Calculated properties

Task: estimate the GGA-PBEsol result for a TiTaGe$_2$Si$_2$(110) slab (No. 22) (film thickness 4.2 Å).
Answer: density of states within about 0.2 eV of the Fermi level 0.470 states/eV per atom

Q: What does PBE+D3 give for a beta-strontium disilicide(110) slab (No. 141) (film thickness 7.8 Å)?
A: The density of states within about 0.2 eV of the Fermi level is 0.446 states/eV per atom.

Q: What does GGA-PBE give for the (100) surface of YPd2Sb2 (P4/nmm) (4.5 Å film)?
A: The density of states within about 0.2 eV of the Fermi level is 0.369 states/eV per atom.

Task: estimate the LDA result for PdPtSTe (No. 160).
Answer: density of states within about 0.2 eV of the Fermi level 0.556 states/eV per atom and mean Fermi velocity 6.201 10⁵ m/s

Task: estimate the GGA-PBE result for a (11-20) film of NbN (about 9 Å thick, with Sc for the outermost Nb).
Answer: density of states within about 0.2 eV of the Fermi level 0.409 states/eV per atom

Q: What does WC give for a sheet of MoReS4 (Pm) (3 layers)?
A: The density of states within about 0.2 eV of the Fermi level is 0.472 states/eV per atom.

Task: estimate the LDA result for ZnSiTe$_3$ (No. 160).
Answer: density of states within about 0.2 eV of the Fermi level 0.502 states/eV per atom

Task: estimate the GGA-PBEsol result for C54 titanium disilicide (No. 70).
Answer: density of states within about 0.2 eV of the Fermi level 0.354 states/eV per atom